Simulation summary

hexagonal Be3MgO4 (space group P6_3mc)
functional: r2SCAN meta-GGA
formation enthalpy: -2.87 eV per atom

orthorhombic ReOsO4 (space group P2_12_12)
functional: r2SCAN meta-GGA
formation enthalpy: -1.35 eV per atom

tetragonal NiBeI (space group P4/nmm)
functional: r2SCAN+rVV10
formation enthalpy: 0.20 eV per atom

monoclinic CdMg2As2 (space group Cm)
functional: r2SCAN+rVV10
formation enthalpy: -0.53 eV per atom

rhombohedral BaPtB2O6 (space group R-3), spin-paired calculation
functional: r2SCAN+U
formation enthalpy: -2.28 eV per atom

Bi2TcO5 (space group C2/m)
functional: r2SCAN meta-GGA
formation enthalpy: -1.42 eV per atom

Cs2PdI2Cl4 (space group I4/mmm)
functional: r2SCAN+rVV10
formation enthalpy: -1.36 eV per atom

hexagonal ZnScPS (space group P6_3mc)
functional: r2SCAN+rVV10
formation enthalpy: -1.31 eV per atom

orthorhombic AuTlS (space group Pnma)
functional: r2SCAN+rVV10
formation enthalpy: -0.28 eV per atom

PbEu3Se4 (space group Pmmm)
functional: r2SCAN+rVV10
formation enthalpy: -1.92 eV per atom

HgBeSiS4 (space group I-4)
functional: r2SCAN+rVV10
formation enthalpy: -0.72 eV per atom

cubic NiMg3O4 (space group Pm-3m)
functional: HSE06+D3
formation enthalpy: -2.60 eV per atom